Relaxed structures from a DFT study of CH3OH adsorbed on Mo(321) precovered with 1.8 acac per nm²

They can include metastable forms and reference structures, such as a clean host or a free molecule. Learned potentials proposed many of the starting structures, and made any amorphous part.

A slab (C16H25Mo99O7), relaxed in rev-vdW-DF2 with the first 45 atoms held:
147
Lattice="13.6343 0 0 -5.9991 12.2436 0 0 0 27.5" pbc="T T F"
Mo 0 0 6
Mo 2.363 1.36 6
Mo 4.727 2.721 6
Mo 7.09 4.081 6
Mo 9.453 5.442 6
Mo -1.818 6.802 6
Mo 0.545 8.162 6
Mo 2.909 9.523 6
Mo 5.272 10.883 6
Mo 9.271 0.291 6.841
Mo 11.635 1.652 6.841
Mo 0.364 3.012 6.841
Mo 2.727 4.373 6.841
Mo 5.09 5.733 6.841
Mo 7.453 7.093 6.841
Mo -3.818 8.454 6.841
Mo -1.454 9.814 6.841
Mo 0.909 11.175 6.841
Mo 4.908 0.583 7.683
Mo 7.272 1.943 7.683
Mo 9.635 3.304 7.683
Mo -1.636 4.664 7.683
Mo 0.727 6.025 7.683
Mo 3.09 7.385 7.683
Mo 5.454 8.745 7.683
Mo 7.817 10.106 7.683
Mo -3.454 11.466 7.683
Mo 0.545 0.875 8.525
Mo 2.909 2.235 8.525
Mo 5.272 3.595 8.525
Mo 7.635 4.956 8.525
Mo 9.998 6.316 8.525
Mo -1.272 7.677 8.525
Mo 1.091 9.037 8.525
Mo 3.454 10.397 8.525
Mo 5.817 11.758 8.525
Mo 9.817 1.166 9.366
Mo 12.18 2.526 9.366
Mo 0.909 3.887 9.366
Mo 3.272 5.247 9.366
Mo 5.636 6.608 9.366
Mo 7.999 7.968 9.366
Mo -3.272 9.328 9.366
Mo -0.909 10.689 9.366
Mo 1.454 12.049 9.366
Mo 3.093 0.112 10.208
Mo 5.459 1.473 10.216
Mo 7.811 2.846 10.227
Mo 10.183 4.193 10.217
Mo -1.091 5.559 10.217
Mo 1.267 6.91 10.22
Mo 3.636 8.279 10.218
Mo 6.005 9.637 10.219
Mo -5.275 10.995 10.204
Mo 1.098 1.765 11.028
Mo 5.836 4.489 11.033
Mo -0.698 8.577 11.04
Mo 1.645 9.92 11.024
Mo 12.393 0.413 11.052
Mo 3.477 3.132 11.078
Mo 8.19 5.87 11.078
Mo -3.077 7.215 11.079
Mo 4.019 11.301 11.069
Mo 3.823 6.12 11.84
Mo -2.717 10.206 11.845
Mo 8.006 0.698 11.918
Mo 10.373 2.049 11.857
Mo -0.906 3.424 11.919
Mo 1.453 4.779 11.915
Mo 6.178 7.506 11.92
Mo 8.545 8.871 11.918
Mo -0.352 11.581 11.914
Mo 3.624 0.973 12.773
Mo 6.026 2.364 12.773
Mo 8.421 3.681 12.755
Mo 10.711 5.066 12.764
Mo -0.527 6.476 12.776
Mo 1.879 7.758 12.755
Mo 4.169 9.173 12.755
Mo 6.538 10.522 12.755
Mo -4.682 11.847 12.754
Mo 3.991 3.999 13.461
Mo 6.347 5.36 13.53
Mo -2.608 8.12 13.47
Mo 2.196 10.727 13.547
Mo 4.539 12.176 13.466
Mo 12.896 1.326 13.605
Mo 1.628 2.575 13.551
Mo 8.716 6.773 13.599
Mo -0.195 9.5 13.565
Mo -4.469 9.82 14.249
Mo 6.093 0.319 14.254
Mo 8.614 1.464 14.269
Mo 10.924 2.865 14.348
Mo -0.455 4.42 14.252
Mo 2.042 5.552 14.273
Mo 4.318 6.902 14.342
Mo 6.702 8.319 14.319
Mo -2.173 11.052 14.356
C 0.514 2.019 15.606
O 7.921 6.955 15.569
C 1.06 10.135 15.598
H 7.045 10.723 15.615
C 1.533 3.087 15.742
C 7.298 5.702 15.683
C 2.078 11.194 15.743
O 7.631 0.29 15.763
O 1.07 4.422 15.787
C -0.415 10.255 15.82
C -0.96 2.154 15.856
O -1.484 3.476 15.905
O 5.295 8.027 15.902
O 7.604 9.947 15.896
O -0.941 11.573 15.929
H 0.896 1.064 15.988
H 9.168 4.648 15.961
C 5.889 5.671 16.021
H 1.439 9.171 15.955
H 7.714 3.69 16.361
H 5.553 4.699 16.395
C 8.162 4.694 16.409
C 5.017 6.758 16.392
H 3.507 3.531 16.505
H 3.636 9.918 16.529
H 4.041 11.65 16.505
H 3.074 1.807 16.564
C 2.682 2.826 16.692
H -0.656 8.293 16.699
C 3.23 10.928 16.683
H 12.435 0.28 16.92
C -0.968 9.331 16.889
H -2.069 9.355 16.891
C 12.154 1.338 17.025
H 11.057 1.393 17.084
C 7.627 9.724 17.339
H 8.263 4.985 17.472
H 3.282 7.411 17.493
H 8.124 8.759 17.483
C 4.122 6.708 17.597
H 2.345 2.956 17.739
H 3.715 5.698 17.739
H 6.593 9.674 17.704
H 2.896 11.031 17.734
H 8.19 10.534 17.822
H -0.607 9.641 17.887
H 12.573 1.724 17.972
H 4.685 6.981 18.51

A slab (C16H25Mo99O7), relaxed in rev-vdW-DF2 with the first 45 atoms held:
147
Lattice="13.6343 0 0 -5.9991 12.2436 0 0 0 27.5" pbc="T T F"
Mo 0 0 6
Mo 2.363 1.36 6
Mo 4.727 2.721 6
Mo 7.09 4.081 6
Mo 9.453 5.442 6
Mo -1.818 6.802 6
Mo 0.545 8.162 6
Mo 2.909 9.523 6
Mo 5.272 10.883 6
Mo 9.271 0.291 6.841
Mo 11.635 1.652 6.841
Mo 0.364 3.012 6.841
Mo 2.727 4.373 6.841
Mo 5.09 5.733 6.841
Mo 7.453 7.093 6.841
Mo -3.818 8.454 6.841
Mo -1.454 9.814 6.841
Mo 0.909 11.175 6.841
Mo 4.908 0.583 7.683
Mo 7.272 1.943 7.683
Mo 9.635 3.304 7.683
Mo -1.636 4.664 7.683
Mo 0.727 6.025 7.683
Mo 3.09 7.385 7.683
Mo 5.454 8.745 7.683
Mo 7.817 10.106 7.683
Mo -3.454 11.466 7.683
Mo 0.545 0.875 8.525
Mo 2.909 2.235 8.525
Mo 5.272 3.595 8.525
Mo 7.635 4.956 8.525
Mo 9.998 6.316 8.525
Mo -1.272 7.677 8.525
Mo 1.091 9.037 8.525
Mo 3.454 10.397 8.525
Mo 5.817 11.758 8.525
Mo 9.817 1.166 9.366
Mo 12.18 2.526 9.366
Mo 0.909 3.887 9.366
Mo 3.272 5.247 9.366
Mo 5.636 6.608 9.366
Mo 7.999 7.968 9.366
Mo -3.272 9.328 9.366
Mo -0.909 10.689 9.366
Mo 1.454 12.049 9.366
Mo 3.097 0.11 10.218
Mo 5.453 1.47 10.22
Mo 7.809 2.841 10.225
Mo 10.176 4.191 10.224
Mo -1.095 5.558 10.22
Mo 1.277 6.9 10.217
Mo 3.632 8.281 10.213
Mo 5.992 9.642 10.216
Mo -5.271 11.003 10.211
Mo 3.491 3.13 11.046
Mo 5.832 4.481 11.027
Mo -0.704 8.571 11.041
Mo 1.651 9.916 11.026
Mo 12.381 0.435 11.071
Mo 1.119 1.781 11.07
Mo 8.191 5.872 11.079
Mo -3.067 7.22 11.072
Mo 4.004 11.309 11.074
Mo 7.985 0.681 11.889
Mo 10.339 2.056 11.884
Mo -0.919 3.435 11.913
Mo 1.461 4.758 11.854
Mo 3.826 6.129 11.912
Mo 6.173 7.501 11.893
Mo 8.546 8.89 11.903
Mo -2.718 10.204 11.861
Mo -0.36 11.572 11.916
Mo 1.826 7.747 12.745
Mo 6.549 10.503 12.731
Mo 3.646 0.984 12.771
Mo 6.045 2.336 12.769
Mo 8.383 3.682 12.79
Mo 10.723 5.036 12.765
Mo -0.507 6.43 12.778
Mo 4.187 9.158 12.795
Mo -4.691 11.857 12.776
Mo 12.852 1.265 13.47
Mo 1.576 2.633 13.457
Mo 6.361 5.33 13.54
Mo 8.71 6.723 13.476
Mo -2.613 8.075 13.464
Mo 2.172 10.759 13.544
Mo 4.545 12.18 13.471
Mo 3.991 4.046 13.571
Mo -0.207 9.478 13.562
Mo 6.126 0.306 14.284
Mo -0.294 4.307 14.268
Mo 1.995 5.598 14.341
Mo 4.314 7.117 14.287
Mo 6.716 8.25 14.291
Mo -4.507 9.769 14.25
Mo -2.203 11.053 14.334
Mo 8.59 1.458 14.367
Mo 10.883 2.919 14.378
H 6.985 10.735 15.521
C 5.271 4.725 15.613
C 1.061 10.097 15.598
O 7.574 0.253 15.846
C 3.791 4.803 15.811
C 6.26 5.812 15.761
C -0.413 10.202 15.804
C 2.061 11.171 15.754
O -1.597 3.871 15.896
O 3.232 6.115 15.917
O 5.78 7.137 15.867
H 1.449 9.129 15.937
O 7.467 9.925 15.864
O -0.951 11.519 15.904
O 9.629 2.497 15.987
H 5.67 3.766 15.963
H 7.89 4.57 16.431
H 8.229 6.308 16.512
H 3.637 9.899 16.505
H 4.026 11.639 16.537
H 3.619 2.844 16.709
C 7.446 5.546 16.662
H -0.634 8.249 16.688
C 3.221 10.9 16.689
H 2.152 3.836 16.847
C 3.252 3.868 16.878
H -2.068 9.289 16.861
C -0.967 9.281 16.873
C -1.858 4.136 17.16
C 9.652 2.806 17.268
H -0.801 5.98 17.256
C 7.46 9.838 17.32
H 7.562 2.476 17.598
H 8.018 8.931 17.576
H 7.135 5.562 17.726
H 6.423 9.753 17.671
H 7.954 10.725 17.738
H 2.884 10.958 17.744
C 10.661 3.607 17.814
H 0.123 4.59 17.834
C -0.883 5.042 17.832
H 3.572 4.205 17.882
H -0.62 9.599 17.875
C 8.526 2.273 18.091
H 8.594 1.177 18.175
H 10.558 3.856 18.87
H -1.178 5.269 18.863
H 8.526 2.713 19.096

A slab (C16H25Mo99O7), relaxed in rev-vdW-DF2 with the first 45 atoms held:
147
Lattice="13.6343 0 0 -5.9991 12.2436 0 0 0 27.5" pbc="T T F"
Mo 0 0 6
Mo 2.363 1.36 6
Mo 4.727 2.721 6
Mo 7.09 4.081 6
Mo 9.453 5.442 6
Mo -1.818 6.802 6
Mo 0.545 8.162 6
Mo 2.909 9.523 6
Mo 5.272 10.883 6
Mo 9.271 0.291 6.841
Mo 11.635 1.652 6.841
Mo 0.364 3.012 6.841
Mo 2.727 4.373 6.841
Mo 5.09 5.733 6.841
Mo 7.453 7.093 6.841
Mo -3.818 8.454 6.841
Mo -1.454 9.814 6.841
Mo 0.909 11.175 6.841
Mo 4.908 0.583 7.683
Mo 7.272 1.943 7.683
Mo 9.635 3.304 7.683
Mo -1.636 4.664 7.683
Mo 0.727 6.025 7.683
Mo 3.09 7.385 7.683
Mo 5.454 8.745 7.683
Mo 7.817 10.106 7.683
Mo -3.454 11.466 7.683
Mo 0.545 0.875 8.525
Mo 2.909 2.235 8.525
Mo 5.272 3.595 8.525
Mo 7.635 4.956 8.525
Mo 9.998 6.316 8.525
Mo -1.272 7.677 8.525
Mo 1.091 9.037 8.525
Mo 3.454 10.397 8.525
Mo 5.817 11.758 8.525
Mo 9.817 1.166 9.366
Mo 12.18 2.526 9.366
Mo 0.909 3.887 9.366
Mo 3.272 5.247 9.366
Mo 5.636 6.608 9.366
Mo 7.999 7.968 9.366
Mo -3.272 9.328 9.366
Mo -0.909 10.689 9.366
Mo 1.454 12.049 9.366
Mo 3.088 0.12 10.216
Mo 5.46 1.469 10.218
Mo 7.815 2.83 10.219
Mo 10.172 4.201 10.224
Mo -1.094 5.551 10.223
Mo 1.268 6.918 10.22
Mo 3.64 8.261 10.216
Mo 5.995 9.642 10.213
Mo -5.278 11.005 10.224
Mo 5.854 4.49 11.044
Mo 8.194 5.84 11.026
Mo 1.66 9.931 11.042
Mo 4.015 11.277 11.027
Mo 12.369 0.425 11.075
Mo 1.112 1.793 11.074
Mo 3.481 3.142 11.069
Mo -3.08 7.231 11.077
Mo -0.705 8.581 11.069
Mo 8.002 0.688 11.916
Mo 10.346 2.042 11.888
Mo -0.934 3.42 11.882
Mo 1.444 4.794 11.914
Mo 3.823 6.12 11.853
Mo 6.188 7.491 11.912
Mo 8.534 8.86 11.893
Mo -2.73 10.25 11.905
Mo -0.357 11.567 11.858
Mo 4.191 9.109 12.746
Mo 3.675 0.972 12.777
Mo 6.008 2.344 12.771
Mo 8.406 3.696 12.768
Mo 10.744 5.042 12.79
Mo -0.549 6.399 12.766
Mo 1.857 7.79 12.777
Mo 6.555 10.521 12.795
Mo -4.715 11.862 12.764
Mo 12.902 1.305 13.463
Mo 1.581 2.634 13.463
Mo 3.941 3.995 13.455
Mo 8.723 6.686 13.54
Mo -2.556 8.07 13.467
Mo -0.256 9.434 13.465
Mo 4.535 12.122 13.544
Mo 6.352 5.405 13.568
Mo 2.157 10.838 13.562
Mo 6.164 0.166 14.333
Mo 8.488 1.668 14.284
Mo 2.07 5.67 14.269
Mo 4.356 6.958 14.34
Mo 6.677 8.476 14.287
Mo -4.559 9.616 14.29
Mo -2.124 11.111 14.255
Mo 10.951 2.821 14.368
Mo -0.392 4.285 14.378
C 7.628 6.066 15.613
C 3.426 11.461 15.598
C 10.422 0.293 15.754
O 9.935 1.617 15.848
C 6.15 6.153 15.811
C 8.624 7.146 15.756
C 1.952 11.565 15.804
O 7.412 0.638 15.906
O 0.767 5.231 15.896
O 5.596 7.466 15.916
O 8.151 8.475 15.861
H 3.815 10.494 15.937
O -1.64 3.853 15.991
H 8.022 5.103 15.957
O -3.393 10.746 16.146
H 1.506 0.232 16.185
H 12.384 0.77 16.536
H 10.226 5.881 16.45
H -3.021 7.603 16.488
H 6.009 11.271 16.493
C 11.585 0.024 16.686
H 5.969 4.192 16.701
C 9.804 6.872 16.661
H 1.735 9.613 16.693
H -3.036 10.053 16.737
H 4.504 5.186 16.835
C 5.604 5.216 16.871
C 1.403 10.645 16.878
H 0.302 10.653 16.869
C -4.09 11.775 16.928
C 0.513 5.489 17.163
C -1.608 4.153 17.275
H 1.574 7.331 17.261
H -4.899 11.299 17.497
H 2.631 0.036 17.584
H 9.939 3.805 17.618
H 11.249 0.072 17.741
H 9.499 6.918 17.726
C -0.599 4.954 17.819
H 2.496 5.938 17.835
C 1.49 6.391 17.835
H 5.918 5.55 17.878
H 1.754 10.966 17.877
C 10.909 3.609 18.103
H 10.985 2.514 18.185
H -0.695 5.194 18.878
H 1.198 6.617 18.868
H 10.912 4.048 19.109

A slab (C16H25Mo99O7), relaxed in rev-vdW-DF2 with the first 45 atoms held:
147
Lattice="13.6343 0 0 -5.9991 12.2436 0 0 0 27.5" pbc="T T F"
Mo 0 0 6
Mo 2.363 1.36 6
Mo 4.727 2.721 6
Mo 7.09 4.081 6
Mo 9.453 5.442 6
Mo -1.818 6.802 6
Mo 0.545 8.162 6
Mo 2.909 9.523 6
Mo 5.272 10.883 6
Mo 9.271 0.291 6.841
Mo 11.635 1.652 6.841
Mo 0.364 3.012 6.841
Mo 2.727 4.373 6.841
Mo 5.09 5.733 6.841
Mo 7.453 7.093 6.841
Mo -3.818 8.454 6.841
Mo -1.454 9.814 6.841
Mo 0.909 11.175 6.841
Mo 4.908 0.583 7.683
Mo 7.272 1.943 7.683
Mo 9.635 3.304 7.683
Mo -1.636 4.664 7.683
Mo 0.727 6.025 7.683
Mo 3.09 7.385 7.683
Mo 5.454 8.745 7.683
Mo 7.817 10.106 7.683
Mo -3.454 11.466 7.683
Mo 0.545 0.875 8.525
Mo 2.909 2.235 8.525
Mo 5.272 3.595 8.525
Mo 7.635 4.956 8.525
Mo 9.998 6.316 8.525
Mo -1.272 7.677 8.525
Mo 1.091 9.037 8.525
Mo 3.454 10.397 8.525
Mo 5.817 11.758 8.525
Mo 9.817 1.166 9.366
Mo 12.18 2.526 9.366
Mo 0.909 3.887 9.366
Mo 3.272 5.247 9.366
Mo 5.636 6.608 9.366
Mo 7.999 7.968 9.366
Mo -3.272 9.328 9.366
Mo -0.909 10.689 9.366
Mo 1.454 12.049 9.366
Mo 3.09 0.119 10.213
Mo 5.448 1.483 10.221
Mo 7.814 2.84 10.212
Mo 10.188 4.191 10.218
Mo -1.091 5.553 10.219
Mo 1.265 6.921 10.223
Mo 3.632 8.271 10.222
Mo 5.994 9.639 10.221
Mo -5.268 10.982 10.214
Mo 12.385 0.408 11.04
Mo 1.107 1.755 11.025
Mo -3.053 7.212 11.046
Mo -0.711 8.565 11.027
Mo 3.463 3.148 11.078
Mo 5.838 4.514 11.072
Mo 8.209 5.864 11.065
Mo 1.651 9.954 11.08
Mo 4.024 11.302 11.069
Mo 8.008 0.733 11.893
Mo 10.366 2.038 11.862
Mo -0.904 3.41 11.914
Mo 1.44 4.762 11.889
Mo 3.796 6.139 11.883
Mo 6.169 7.519 11.912
Mo 8.551 8.842 11.852
Mo -2.722 10.211 11.913
Mo -0.364 11.589 11.911
Mo -4.724 11.833 12.742
Mo 3.636 1.003 12.79
Mo 6.014 2.336 12.763
Mo 8.401 3.698 12.767
Mo 10.735 5.068 12.768
Mo -0.499 6.419 12.769
Mo 1.839 7.762 12.791
Mo 4.176 9.119 12.767
Mo 6.583 10.514 12.775
Mo 1.628 2.599 13.546
Mo 3.999 4.027 13.474
Mo 6.312 5.353 13.462
Mo 8.665 6.717 13.455
Mo -0.174 9.395 13.539
Mo 2.182 10.804 13.472
Mo 4.474 12.155 13.465
Mo 12.891 1.315 13.559
Mo -2.551 8.129 13.573
Mo 6.172 0.085 14.249
Mo 8.589 1.643 14.29
Mo 10.894 2.883 14.322
Mo -0.422 4.392 14.281
Mo 6.797 8.389 14.267
Mo -4.551 9.678 14.343
Mo -2.26 11.19 14.273
Mo 2.048 5.542 14.369
Mo 4.338 7.004 14.379
C 0.514 1.941 15.599
H 6.757 2.887 15.561
C -1.268 8.805 15.616
C -0.961 2.039 15.801
C 1.51 3.017 15.757
O 1.022 4.342 15.844
C -2.749 8.879 15.813
C -0.283 9.894 15.754
O -0.763 11.218 15.815
H 0.905 0.975 15.94
O -1.504 3.355 15.901
O 5.495 7.95 15.898
O -3.312 10.185 15.922
O 3.085 6.584 15.989
H -0.864 7.85 15.972
O 7.472 2.431 16.09
H 1.359 8.682 16.448
H 3.097 1.754 16.508
H 3.476 3.492 16.537
H 8.373 4.288 16.485
H 1.666 10.43 16.521
H 12.466 0.086 16.687
C 2.673 2.752 16.689
H -2.91 6.915 16.702
C 0.898 9.653 16.667
H 9.249 7.897 16.84
H 11.021 1.108 16.851
C 12.122 1.115 16.869
C -3.285 7.935 16.874
C 8.055 3.38 17.022
C 5.236 8.217 17.161
C 3.109 6.892 17.269
H 6.293 10.06 17.255
H 8.926 2.891 17.472
H 1.017 6.566 17.597
H 2.337 2.808 17.744
H 0.577 9.674 17.727
H 7.315 3.624 17.798
C 4.119 7.691 17.815
H 7.218 8.67 17.832
C 6.212 9.122 17.832
H 12.46 1.437 17.872
H -2.971 8.271 17.881
C 1.981 6.363 18.093
H 2.048 5.267 18.179
H 4.016 7.942 18.871
H 5.918 9.35 18.863
H 1.98 6.806 19.096
